Relaxed structures from a DFT study of a regular Hf-O bond near the interface of HfO2 on Ge(001)

They can include metastable forms and reference structures, such as a clean host or a free molecule. Learned potentials proposed many of the starting structures, and made any amorphous part.

A reaction's end (FGe88H5Hf37O86), relaxed in r2SCAN:
217
Lattice="11.3521 0 0 0 11.3521 0 -0.0988 -0.4446 27.7928" pbc="T T T"
Ge 11.09 8.816 0.437
Ge 0.402 2.454 0.462
Ge 8.206 5.522 0.527
Ge 5.898 7.949 0.491
Ge 2.704 0.049 0.599
Ge 3.358 5.003 0.65
Ge 8.757 0.013 0.667
Ge 5.159 3.232 0.672
Ge 9.845 7.047 1.673
Ge 7.096 9.807 1.71
Ge 4.229 1.38 1.943
Ge 1.487 4.108 1.923
Ge 4.232 6.904 1.942
Ge 10.109 1.423 2.05
Ge 6.969 4.115 2.046
Ge 1.323 9.912 1.958
Ge 11.308 5.619 3.148
Ge 8.497 8.431 3.242
Ge 5.681 11.226 3.209
Ge 2.789 8.42 3.258
Ge 2.795 2.693 3.442
Ge 8.519 2.761 3.356
Ge 5.659 5.61 3.466
Ge 0.019 11.275 3.495
Ge 7.09 1.274 4.694
Ge 9.923 4.246 4.711
Ge 1.366 6.985 4.661
Ge 4.238 9.851 4.683
Ge 4.221 4.151 4.804
Ge 7.096 7.07 4.771
Ge 9.878 9.818 4.758
Ge 1.418 1.332 4.897
Ge 5.677 2.71 6.139
Ge 2.776 5.597 6.136
Ge 11.323 8.391 6.126
Ge 8.475 -0.095 6.157
Ge 11.308 2.803 6.185
Ge 8.506 5.638 6.168
Ge 5.641 8.463 6.159
Ge 2.86 11.236 6.21
Ge 7.073 4.169 7.548
Ge 4.274 1.331 7.61
Ge 9.881 1.346 7.575
Ge 1.387 4.211 7.596
Ge 4.188 7.027 7.551
Ge 9.921 7.025 7.611
Ge 1.386 9.802 7.563
Ge 7.063 9.877 7.588
Ge 5.606 5.584 8.941
Ge 5.672 -0.085 9.035
Ge 11.315 -0.109 8.957
Ge 2.818 2.773 8.98
Ge 8.49 2.788 8.999
Ge -0.023 5.606 9.028
Ge 2.773 8.406 9.018
Ge 8.505 8.486 8.995
Ge 1.38 1.325 10.34
Ge 7.029 7.045 10.3
Ge 7.092 1.361 10.421
Ge 4.188 4.213 10.435
Ge 9.936 4.177 10.439
Ge 4.197 9.848 10.398
Ge 1.342 7.026 10.491
Ge 9.929 9.873 10.48
Ge 8.487 5.714 11.704
Ge 2.776 -0.059 11.779
Ge -0.005 2.669 11.827
Ge 5.642 2.778 11.79
Ge 5.592 8.38 11.764
Ge 8.557 0.015 11.876
Ge 2.701 5.561 11.908
Ge -0.02 8.464 11.976
Ge 7.213 4.151 13.048
Ge 7.028 9.899 13.067
Ge 4.17 1.389 13.188
Ge 1.279 4.113 13.342
Ge 4.15 6.99 13.257
Ge 9.869 6.982 13.339
Ge 1.427 9.959 13.346
Ge 9.988 1.343 13.427
Ge 5.85 5.653 14.33
Ge 5.502 -0.177 14.441
Ge 8.97 3.285 14.506
Ge 10.717 5.041 14.537
Ge 8.174 8.352 14.537
Ge 3.139 8.772 14.632
Ge 2.623 2.528 14.728
O 6.737 7.226 14.731
Ge 0.225 0.119 14.926
O 4.362 10.015 15.248
O 1.568 1.24 15.515
H 6.313 0.473 15.573
O 8.136 3.098 16.029
H 11.148 5.307 15.97
O 5.758 5.244 16.064
O 2.555 8.473 16.239
O 3.379 2.875 16.273
O 8.004 8.795 16.262
O 10.917 10.705 16.328
O 2.96 5.638 16.384
F 10.539 2.132 16.492
O 8.408 5.942 16.696
Hf 6.569 7.146 16.881
O -0.051 7.945 17.067
O 4.938 8.079 17.244
H 1.46 3.752 17.262
O 8.059 0.475 17.36
O 4.324 0.572 17.371
Hf 1.798 6.926 17.434
Hf 7.399 4.216 17.479
O 5.672 3.066 17.567
Hf 3.997 4.475 17.599
Hf 4.027 9.839 17.578
O 2.092 10.676 17.566
Hf 2.399 1.3 17.762
O 0.239 5.609 17.759
Hf 6.237 1.155 17.957
O 1.859 3.449 18.091
Hf 9.808 6.819 18.117
Hf 0.24 9.766 18.075
Hf 8.155 9.88 18.127
Hf 9.803 1.585 18.242
O 6.102 10.305 18.213
O 5.831 5.643 18.409
O 7.645 7.694 18.541
O 0.513 1.138 18.673
O 7.977 2.616 18.841
O 9.833 10.984 18.813
O 2.746 5.726 18.918
O 1.833 8.372 18.901
O 9.833 8.716 18.909
O 10.378 3.47 18.968
O 8.356 5.201 19.027
Hf 0.576 4.578 19.506
O 3.947 9.911 19.595
O 2.86 1.19 19.76
O 4.166 3.766 19.789
O 5.76 0.985 19.864
O 10.526 6.3 19.955
Hf 6.828 6.418 19.975
O 0.513 10.234 20.112
O 7.767 10.213 20.121
Hf 8.96 3.796 20.458
O 6.009 8.159 20.532
Hf 5.759 10.242 20.579
Hf 0.931 0.971 20.721
O 10.107 1.534 20.703
O 1.259 3.017 20.778
Hf 3.393 5.442 20.847
Hf 2.398 9.108 20.759
Hf 4.416 2.099 20.855
Hf 9.655 10.238 20.862
O 1.318 5.602 21.155
O 3.375 7.379 21.293
O 7.85 5.316 21.355
O 5.365 5.767 21.469
O 10.527 4.358 21.634
O 9.499 8.459 21.836
Hf 10.927 6.709 21.914
O 4.179 9.546 22.042
O 1.991 10.855 21.997
O 8.101 2.938 22.144
O 0.886 8.285 22.132
O 5.439 0.308 22.234
O 10.849 -0.244 22.345
O 8.36 0.026 22.411
O 3.222 1.744 22.444
Hf 5.162 7.751 22.404
O 5.337 3.131 22.454
O 3.011 4.391 22.546
Hf 0.974 3.95 22.624
Hf 9.592 1.611 22.726
Hf 6.761 4.47 22.831
O 6.74 9.185 22.768
O 0.345 2.019 23.209
Hf 3.64 -0.138 23.28
O 9.5 6.427 23.358
O 6.777 6.666 23.372
Hf 0.618 9.826 23.443
O 0.563 5.723 23.613
Hf 8.383 8.186 23.657
Hf 6.774 -0.235 23.777
Hf 3.828 3.189 23.934
O 4.61 7.467 24.335
O 2.469 9.799 24.265
O 9.673 3.422 24.418
O 10.329 9.013 24.411
O 1.817 3.665 24.638
O 4.991 10.439 24.646
O 9.458 0.954 24.688
O 6.88 1.6 24.73
O 4.982 4.688 24.651
O 7.466 4.528 24.762
O 3.035 1.375 24.872
O 7.993 9.879 24.925
O 0.347 -0.214 25.118
Hf 1.054 1.702 25.134
Hf 9.435 5.379 25.062
Hf 6.118 6.291 25.294
Hf 1.444 5.712 25.48
O 8.137 7.004 25.468
Hf 8.4 2.436 25.648
Hf 3.68 8.847 25.569
Hf 9.753 10.567 25.614
O 2.189 7.501 25.734
O 11.021 5.724 26.254
O 11.15 2.401 26.621
O 5.259 7.798 26.645
O 2.702 4.878 26.843
H 0.312 8.038 26.908
O 8.537 0.566 26.994
H 5.528 2.407 27.047
O 8.689 4.096 26.981
O 3.383 9.936 27.238
O 1.557 0.855 27.588
O 6.713 6.035 27.601
O 9.873 9.753 27.61

A reaction's end (FGe88H5Hf37O86), relaxed in r2SCAN:
217
Lattice="11.3521 0 0 0 11.3521 0 -0.0988 -0.4446 27.7928" pbc="T T T"
Ge 0.366 2.431 0.469
Ge 8.184 5.502 0.533
Ge 5.893 7.932 0.498
Ge 11.12 8.752 0.466
Ge 2.679 0.042 0.617
Ge 5.135 3.212 0.647
Ge 3.32 4.977 0.62
Ge 8.805 11.281 0.687
Ge 9.839 7.011 1.687
Ge 7.096 9.778 1.714
Ge 4.22 1.367 1.94
Ge 1.47 4.085 1.923
Ge 4.212 6.878 1.919
Ge 6.948 4.079 2.033
Ge 1.325 9.887 1.977
Ge 10.104 1.392 2.069
Ge 11.304 5.594 3.156
Ge 8.495 8.406 3.246
Ge 5.68 11.213 3.2
Ge 2.794 8.396 3.261
Ge 2.786 2.673 3.437
Ge 8.505 2.737 3.354
Ge 5.646 5.588 3.447
Ge 0.024 11.253 3.511
Ge 7.082 1.255 4.693
Ge 9.918 4.221 4.709
Ge 1.366 6.967 4.66
Ge 4.246 9.831 4.678
Ge 4.213 4.132 4.792
Ge 7.088 7.043 4.761
Ge 9.876 9.797 4.758
Ge 1.425 1.316 4.904
Ge 5.672 2.697 6.129
Ge 2.779 5.58 6.127
Ge 11.326 8.376 6.122
Ge 11.311 2.789 6.184
Ge 8.506 5.621 6.162
Ge 5.649 8.447 6.154
Ge 2.872 11.219 6.208
Ge 8.476 11.241 6.15
Ge 7.07 4.155 7.536
Ge 4.194 7.007 7.537
Ge 4.285 1.318 7.609
Ge 9.883 1.331 7.565
Ge 1.392 4.203 7.592
Ge 9.925 7.013 7.604
Ge 1.391 9.789 7.554
Ge 7.073 9.862 7.582
Ge -0.032 -0.119 8.945
Ge 5.615 5.576 8.934
Ge 5.693 -0.094 9.03
Ge 2.827 2.765 8.971
Ge 8.492 2.778 8.98
Ge -0.013 5.606 9.024
Ge 2.781 8.387 8.996
Ge 8.52 8.481 8.992
Ge 1.385 1.315 10.32
Ge 7.047 7.036 10.29
Ge 7.118 1.354 10.419
Ge 4.201 4.204 10.425
Ge 9.932 4.173 10.412
Ge 4.209 9.825 10.362
Ge 1.352 7.034 10.489
Ge 9.945 9.871 10.484
Ge 2.791 -0.087 11.728
Ge 8.507 5.713 11.697
Ge 5.623 8.392 11.742
Ge -0.017 2.666 11.788
Ge 5.655 2.764 11.777
Ge 8.591 0.021 11.891
Ge 2.711 5.559 11.89
Ge 0 8.479 11.991
Ge 7.237 4.136 13.025
Ge 4.159 1.358 13.124
Ge 7.045 9.91 13.066
Ge 4.184 6.996 13.22
Ge 1.268 4.092 13.292
Ge 9.888 6.987 13.341
Ge 1.457 9.998 13.352
Ge 10.044 1.357 13.452
Ge 5.88 5.639 14.311
Ge 5.5 -0.165 14.421
Ge 8.988 3.291 14.502
Ge 10.742 5.046 14.541
Ge 8.192 8.363 14.53
Ge 2.691 2.57 14.65
Ge 3.155 8.775 14.615
O 6.763 7.223 14.707
Ge 0.347 0.21 14.983
O 4.376 10.015 15.244
H 2.924 5.503 15.361
H 6.299 0.503 15.551
O 1.699 1.333 15.616
O 3.815 3.306 15.728
O 8.098 3.112 15.987
H 11.203 5.334 15.958
O 5.776 5.279 16.055
O 2.556 8.44 16.213
O 8.012 8.822 16.25
O 2.898 5.692 16.3
O 11.02 10.737 16.338
F 10.494 2.122 16.571
O 8.438 5.958 16.692
Hf 6.601 7.149 16.856
O -0.06 7.961 17.091
O 4.952 8.069 17.21
O 8.07 0.491 17.42
O 4.324 0.605 17.359
Hf 7.42 4.216 17.475
Hf 4.078 4.365 17.526
Hf 1.729 7.013 17.486
O 5.697 3.052 17.601
Hf 4.085 9.836 17.555
O 2.116 10.574 17.633
Hf 2.39 1.198 17.948
O 2.327 3.265 17.924
O 0.245 5.661 17.924
Hf 6.24 1.137 17.977
Hf 0.221 9.781 18.107
Hf 8.171 9.875 18.147
Hf 9.789 6.784 18.217
O 6.112 10.312 18.193
Hf 9.802 1.608 18.347
O 5.848 5.637 18.387
O 7.638 7.734 18.529
O 0.538 1.195 18.755
O 8.068 2.706 18.845
O 2.853 5.671 18.767
O 9.865 10.97 18.804
O 10.507 3.503 19.015
O 8.328 5.253 18.979
O 1.776 8.318 18.98
O 9.851 8.706 18.965
Hf 1.002 4.215 19.164
O 3.977 9.852 19.574
O 5.783 0.981 19.883
O 2.906 1.081 19.903
O 4.222 3.744 19.853
Hf 6.814 6.457 19.953
O 10.199 6.247 20.121
O 7.773 10.232 20.132
O 0.543 10.269 20.136
Hf 9.136 4.073 20.459
O 6.004 8.184 20.534
Hf 5.756 10.255 20.601
O 10.135 1.427 20.734
O 1.28 2.929 20.768
Hf 3.412 5.452 20.786
Hf 2.417 9.124 20.785
Hf 0.914 0.911 20.901
Hf 4.456 2.087 20.94
O 1.305 5.45 20.866
Hf 9.662 10.26 20.896
O 7.883 5.466 21.348
O 3.373 7.376 21.287
O 5.383 5.777 21.452
O 10.504 4.37 21.901
Hf 10.934 6.677 21.921
O 9.506 8.501 21.902
O 8.131 3.045 22.017
O 4.188 9.568 22.045
O 0.898 8.273 22.079
O 1.995 10.827 22.075
O 5.423 0.337 22.261
O 10.858 -0.306 22.404
O 8.346 0.095 22.426
Hf 5.159 7.761 22.403
O 3.211 1.758 22.491
Hf 1.01 3.96 22.536
O 3.057 4.431 22.504
O 5.351 3.14 22.565
Hf 9.542 1.686 22.721
Hf 6.8 4.503 22.754
O 6.738 9.214 22.767
O 0.352 1.988 23.101
Hf 3.636 -0.123 23.341
O 9.554 6.431 23.417
O 6.759 6.707 23.364
O 0.786 5.821 23.474
Hf 0.636 9.745 23.464
Hf 8.385 8.177 23.669
Hf 6.78 -0.242 23.788
Hf 3.778 3.239 23.975
O 4.591 7.481 24.327
O 2.505 9.737 24.26
O 9.607 3.394 24.43
O 10.374 8.942 24.469
O 1.739 3.659 24.576
O 9.658 0.937 24.691
O 7.363 4.607 24.685
O 5.002 10.479 24.684
O 7.065 1.549 24.768
O 4.817 4.718 24.839
O 2.944 1.379 24.892
O 8.052 9.895 24.898
O 0.43 -0.29 25.144
Hf 0.952 1.682 25.067
Hf 9.328 5.369 25.091
Hf 6.068 6.284 25.28
Hf 1.444 5.712 25.411
O 8.105 7.017 25.488
Hf 3.671 8.827 25.607
Hf 9.827 10.513 25.621
Hf 8.568 2.305 25.757
O 2.203 7.482 25.8
O 11.005 5.701 26.133
O 11.049 2.331 26.627
O 5.262 7.801 26.655
O 2.574 4.798 26.842
O 8.616 0.487 27.009
H 5.516 2.366 27.034
O 8.646 4.099 26.952
H 0.361 7.949 26.955
O 3.367 9.945 27.25
O 1.513 0.835 27.623
O 6.702 6.022 27.614
O 9.913 9.683 27.62

A reaction's end (FGe88H5Hf37O86), relaxed in r2SCAN:
217
Lattice="11.3521 0 0 0 11.3521 0 -0.0988 -0.4446 27.7928" pbc="T T T"
Ge 11.073 8.854 0.402
Ge 0.417 2.49 0.483
Ge 8.198 5.544 0.518
Ge 5.891 7.973 0.489
Ge 2.713 0.072 0.596
Ge 8.743 0.042 0.65
Ge 5.163 3.258 0.666
Ge 3.357 5.034 0.659
Ge 9.854 7.065 1.654
Ge 7.101 9.823 1.707
Ge 4.245 1.398 1.939
Ge 1.32 9.927 1.937
Ge 10.114 1.435 2.039
Ge 1.511 4.123 1.951
Ge 6.979 4.128 2.045
Ge 4.245 6.92 1.954
Ge 11.321 5.638 3.147
Ge 8.511 8.442 3.234
Ge 5.694 11.239 3.208
Ge 2.792 8.437 3.252
Ge 8.534 2.773 3.357
Ge 2.821 2.701 3.453
Ge 5.677 5.621 3.47
Ge 0.028 11.285 3.485
Ge 7.113 1.275 4.697
Ge 9.948 4.253 4.712
Ge 1.387 6.993 4.664
Ge 4.254 9.857 4.68
Ge 4.25 4.153 4.811
Ge 7.121 7.076 4.77
Ge 9.898 9.82 4.753
Ge 1.437 1.333 4.892
Ge 5.708 2.711 6.144
Ge 2.804 5.598 6.137
Ge -0.008 8.396 6.127
Ge -0.014 2.806 6.187
Ge 8.533 5.644 6.169
Ge 5.665 8.466 6.157
Ge 2.882 11.24 6.208
Ge 8.499 11.249 6.163
Ge 7.112 4.165 7.548
Ge 4.308 1.323 7.609
Ge 9.912 1.342 7.573
Ge 1.428 4.205 7.604
Ge 4.224 7.019 7.553
Ge 9.951 7.024 7.616
Ge 1.415 9.802 7.561
Ge 7.094 9.858 7.601
Ge 5.653 5.579 8.944
Ge -0.003 -0.11 8.958
Ge 5.705 -0.094 9.037
Ge 2.868 2.765 8.991
Ge 8.527 2.78 9.001
Ge 0.009 5.6 9.025
Ge 2.806 8.401 9.008
Ge 8.536 8.464 9.023
Ge 1.43 1.307 10.342
Ge 7.087 6.993 10.342
Ge 7.124 1.356 10.421
Ge 4.269 4.19 10.444
Ge 9.975 4.168 10.438
Ge 4.234 9.828 10.392
Ge 1.376 7.023 10.48
Ge 9.964 9.877 10.488
Ge 2.836 -0.07 11.781
Ge 0.049 2.672 11.811
Ge 5.711 2.752 11.841
Ge 8.517 5.622 11.77
Ge 5.641 8.368 11.757
Ge 8.584 0.017 11.883
Ge 2.762 5.557 11.865
Ge 0.006 8.452 11.975
Ge 7.064 9.89 13.071
Ge 4.23 1.353 13.218
Ge 7.294 4.038 13.213
Ge 4.202 6.96 13.231
Ge 1.356 4.122 13.298
Ge 9.9 6.969 13.334
Ge 1.492 9.917 13.326
Ge 10.06 1.337 13.414
Ge 5.899 5.618 14.305
Ge 5.536 -0.221 14.48
Ge 10.853 5.082 14.533
Ge 8.198 8.332 14.536
Ge 9.17 3.271 14.643
Ge 3.178 8.715 14.623
Ge 2.645 2.518 14.679
O 6.752 7.218 14.715
Ge 0.27 0.067 14.886
F 6.008 2.692 14.858
O 4.39 9.947 15.253
O 1.483 1.324 15.514
H 6.356 0.293 15.661
H -0.046 5.379 15.948
O 5.801 5.243 16.041
H 5.732 2.844 16.187
O 3.437 2.853 16.195
O 2.554 8.46 16.227
O 7.992 8.779 16.257
O 10.871 10.805 16.328
O 8.841 2.998 16.39
O 2.926 5.647 16.354
O 8.447 5.911 16.67
Hf 6.529 7.122 16.855
O -0.038 7.94 17.043
O 5.797 2.953 17.239
O 4.9 8.023 17.267
O 4.293 0.543 17.352
Hf 7.544 4.207 17.433
Hf 1.774 6.936 17.435
O 8.067 0.467 17.459
Hf 3.886 4.454 17.548
O 2.051 10.665 17.538
Hf 3.969 9.798 17.566
Hf 2.385 1.34 17.697
O 0.211 5.666 17.934
Hf 6.203 1.01 17.977
Hf 0.22 9.749 18.038
O 2.124 3.361 18.147
Hf 8.161 9.796 18.138
O 6.089 10.262 18.139
Hf 9.792 6.737 18.221
Hf 9.691 1.561 18.449
O 5.817 5.547 18.377
O 7.584 7.678 18.526
O 0.453 1.214 18.555
O 9.832 10.908 18.818
O 7.934 2.689 18.938
O 2.772 5.706 18.892
O 1.86 8.359 18.889
O 9.827 8.635 18.882
O 10.387 3.474 18.974
O 8.308 5.235 18.978
Hf 0.815 4.29 19.314
O 3.95 9.898 19.591
O 2.84 1.132 19.741
O 4.235 3.739 19.819
O 5.73 0.944 19.864
Hf 6.744 6.405 19.933
O 0.551 10.226 20.062
O 7.72 10.183 20.105
O 10.208 6.153 20.184
Hf 9 3.971 20.486
O 5.935 8.137 20.509
Hf 0.959 0.869 20.646
O 10.018 1.384 20.581
Hf 5.733 10.215 20.623
O 1.213 2.883 20.829
Hf 3.377 5.423 20.838
Hf 2.402 9.108 20.757
Hf 4.392 2.072 20.873
Hf 9.56 10.396 20.931
O 1.216 5.458 21.019
O 7.8 5.395 21.341
O 3.317 7.347 21.323
O 5.329 5.765 21.481
O 10.419 3.913 21.902
Hf 10.964 6.764 21.935
O 9.524 8.586 21.892
O 2.001 10.852 21.983
O 8.023 2.986 22.079
O 0.886 8.336 22.135
O 4.147 9.533 22.056
O 5.41 0.316 22.225
O 10.885 -0.113 22.343
O 8.348 0.125 22.344
Hf 5.136 7.744 22.405
O 3.196 1.747 22.468
O 5.317 3.126 22.458
O 3.012 4.377 22.513
Hf 0.984 3.896 22.632
Hf 9.655 1.822 22.732
O 6.721 9.232 22.69
Hf 6.725 4.482 22.794
Hf 3.634 -0.12 23.303
O 9.521 6.449 23.343
O 0.338 2.055 23.396
O 6.765 6.708 23.366
Hf 0.586 9.899 23.445
O 0.615 5.725 23.533
Hf 8.367 8.214 23.622
Hf 6.801 -0.168 23.738
Hf 3.848 3.195 23.948
O 4.594 7.488 24.333
O 2.418 9.88 24.31
O 9.562 3.407 24.425
O 10.316 9.072 24.42
O 9.24 0.975 24.598
O 4.997 10.43 24.62
O 6.689 1.653 24.729
O 1.87 3.695 24.659
O 7.402 4.542 24.742
O 4.936 4.731 24.664
O 3.107 1.396 24.91
O 7.95 9.881 24.879
O 0.265 -0.126 25.127
Hf 9.388 5.389 25.055
Hf 1.131 1.727 25.24
Hf 6.096 6.317 25.289
Hf 1.453 5.735 25.445
O 8.127 7.007 25.453
Hf 8.238 2.469 25.618
Hf 3.678 8.882 25.558
Hf 9.693 10.636 25.582
O 2.18 7.532 25.684
O 11.007 5.742 26.173
O 11.196 2.485 26.649
O 5.24 7.818 26.644
O 8.644 4.123 26.949
O 2.653 4.956 26.882
H 0.286 8.066 26.871
O 8.49 0.603 26.976
H 5.539 2.429 27.042
O 3.391 9.956 27.235
O 1.576 0.891 27.574
O 6.705 6.061 27.597
O 9.849 9.79 27.573

A reaction's end (FGe88H5Hf37O86), relaxed in r2SCAN:
217
Lattice="11.3521 0 0 0 11.3521 0 -0.0988 -0.4446 27.7928" pbc="T T T"
Ge 0.301 2.413 0.472
Ge 8.127 5.486 0.543
Ge 5.849 7.92 0.508
Ge 11.107 8.703 0.477
Ge 2.607 0.028 0.621
Ge 5.078 3.199 0.63
Ge 3.258 4.95 0.618
Ge 8.806 11.208 0.702
Ge 9.799 6.986 1.687
Ge 7.058 9.757 1.713
Ge 4.167 1.356 1.922
Ge 1.418 4.065 1.926
Ge 4.151 6.866 1.902
Ge 6.887 4.058 2.03
Ge 1.276 9.872 1.994
Ge 10.053 1.371 2.075
Ge 11.261 5.578 3.156
Ge 8.457 8.391 3.241
Ge 5.637 11.209 3.182
Ge 8.454 2.723 3.349
Ge 2.754 8.388 3.261
Ge 2.74 2.658 3.43
Ge 5.591 5.582 3.432
Ge 11.331 11.246 3.517
Ge 7.031 1.247 4.686
Ge 9.874 4.213 4.699
Ge 1.323 6.96 4.654
Ge 7.042 7.037 4.744
Ge 4.208 9.832 4.665
Ge 4.165 4.125 4.778
Ge 9.829 9.79 4.752
Ge 1.374 1.317 4.895
Ge 5.631 2.704 6.117
Ge 2.74 5.576 6.115
Ge 8.466 5.624 6.141
Ge 11.286 8.376 6.111
Ge 5.615 8.451 6.136
Ge 8.432 11.237 6.139
Ge 11.272 2.795 6.179
Ge 2.827 11.229 6.181
Ge 9.833 1.342 7.544
Ge 7.035 4.172 7.515
Ge 4.16 7.011 7.51
Ge 1.351 9.807 7.525
Ge 4.225 1.333 7.579
Ge 1.354 4.212 7.589
Ge 9.882 7.016 7.589
Ge 7.036 9.859 7.575
Ge 11.28 -0.099 8.912
Ge 5.592 5.599 8.913
Ge 2.753 8.408 8.947
Ge 5.63 -0.08 8.979
Ge 2.801 2.789 8.97
Ge 8.455 2.802 8.958
Ge 11.302 5.623 9.013
Ge 8.482 8.475 8.991
Ge 1.339 1.336 10.29
Ge 7.018 1.397 10.346
Ge 7.014 7.035 10.31
Ge 4.193 9.817 10.322
Ge 9.914 4.177 10.402
Ge 4.184 4.255 10.414
Ge 1.326 7.083 10.441
Ge 9.902 9.899 10.448
Ge 2.76 -0.093 11.649
Ge 8.482 5.695 11.709
Ge 8.466 0.053 11.764
Ge -0.017 2.703 11.788
Ge 5.619 2.801 11.781
Ge 2.712 5.655 11.842
Ge 5.584 8.407 11.756
Ge -0.016 8.52 11.953
Ge 6.998 9.968 13.042
Ge 4.081 1.362 13.052
Ge 7.208 4.147 13.101
Ge 1.331 4.192 13.225
Ge 9.889 1.341 13.289
Ge 9.878 7.032 13.296
Ge 4.13 7.063 13.269
Ge 1.47 10.019 13.315
Ge 5.862 5.724 14.293
Ge 5.46 -0.094 14.401
Ge 9.083 3.322 14.498
Ge 10.803 5.107 14.452
Ge 8.211 8.442 14.486
Ge 2.541 2.524 14.565
Ge 0.167 0.219 14.747
O 6.799 7.285 14.699
Ge 3.164 8.864 14.684
O 0.836 1.891 14.921
O 4.409 10.084 15.296
H 6.225 0.647 15.516
O 3.958 3.428 15.482
H 4.603 2.732 15.696
F 2.899 1.2 15.913
H 11.231 5.361 15.884
O 5.92 5.305 16.033
O 8.674 3.073 16.206
O 8.095 8.878 16.232
O 3.102 5.801 16.3
O 2.603 8.546 16.292
O 11.135 10.85 16.283
O 8.538 5.982 16.659
Hf 6.708 7.185 16.837
O 0.036 7.929 17.038
O 5.1 8.158 17.22
O 5.812 3.06 17.42
Hf 7.547 4.221 17.405
Hf 4.15 4.593 17.427
Hf 1.898 6.945 17.441
O 8.193 0.554 17.539
O 4.513 0.634 17.672
Hf 4.218 9.89 17.671
O 2.243 10.654 17.692
O 2.487 3.298 17.853
O 0.367 5.633 17.906
Hf 0.403 9.754 17.956
Hf 2.558 1.245 18.078
Hf 8.256 9.889 18.139
Hf 6.394 1.238 18.19
Hf 9.927 6.724 18.176
O 6.286 10.361 18.307
O 5.876 5.684 18.364
O 7.748 7.765 18.523
Hf 9.822 1.575 18.608
O 0.594 1.365 18.69
O 10.044 10.885 18.707
O 2.936 5.642 18.827
O 8.041 2.727 18.921
O 10.513 3.54 18.907
O 8.346 5.267 18.934
O 1.955 8.334 18.919
O 10.057 8.603 19.015
Hf 1.077 4.144 19.116
O 4.134 9.885 19.674
Hf 6.854 6.5 19.929
O 2.933 1.056 20.045
O 4.298 3.682 20.016
O 0.702 10.302 20.026
O 5.938 0.989 20.092
O 10.262 6.134 20.094
O 8.021 10.205 20.197
Hf 9.177 4.134 20.435
O 6.067 8.208 20.56
O 10.074 1.528 20.659
Hf 2.502 9.138 20.748
Hf 9.944 9.852 20.714
O 1.267 2.895 20.765
O 1.347 5.362 20.847
Hf 3.45 5.4 20.832
Hf 5.964 10.274 20.778
Hf 0.921 0.899 20.937
Hf 4.509 2.048 21.104
O 7.934 5.54 21.318
O 3.373 7.361 21.294
O 5.421 5.79 21.444
O 10.516 4.36 21.931
Hf 10.906 6.599 21.942
O 0.774 8.313 21.943
O 9.429 8.292 21.864
O 8.117 3.125 21.968
O 4.17 9.567 22.104
O 1.947 10.831 22.12
O 10.748 10.957 22.254
O 5.345 0.347 22.415
Hf 5.136 7.777 22.405
Hf 1.03 3.926 22.526
O 8.063 0.365 22.587
O 3.173 1.779 22.59
O 3.068 4.448 22.593
Hf 9.44 1.703 22.707
O 5.356 3.161 22.717
Hf 6.812 4.551 22.707
O 6.718 9.296 22.741
O 0.317 1.919 23.056
Hf 3.573 -0.141 23.42
O 0.808 5.824 23.448
O 6.737 6.749 23.363
Hf 0.6 9.724 23.422
O 9.534 6.376 23.463
Hf 8.348 8.139 23.677
Hf 6.711 -0.199 23.963
Hf 3.752 3.251 24.081
O 2.441 9.639 24.245
O 4.559 7.466 24.321
O 9.486 3.347 24.419
O 10.327 8.921 24.406
O 1.659 3.619 24.575
O 7.26 4.647 24.647
O 9.614 0.897 24.68
O 4.902 10.44 24.778
O 8.014 9.853 24.921
O 2.872 1.35 24.968
O 6.955 1.521 25.05
O 4.692 4.739 25.025
O 0.388 -0.323 25.087
Hf 0.886 1.658 25.056
Hf 9.244 5.33 25.121
Hf 6.005 6.28 25.294
Hf 1.395 5.673 25.416
O 8.066 7.008 25.5
Hf 3.618 8.789 25.631
Hf 9.803 10.472 25.611
Hf 8.58 2.238 25.84
O 2.179 7.413 25.849
O 10.946 5.665 26.11
O 10.962 2.294 26.623
O 5.224 7.803 26.664
O 2.433 4.696 26.863
O 8.647 0.414 27.026
H 5.46 2.353 27.021
O 8.576 4.075 26.951
H 0.377 7.89 26.983
O 3.265 9.912 27.253
O 1.42 0.797 27.616
O 6.658 6.014 27.616
O 9.904 9.62 27.61
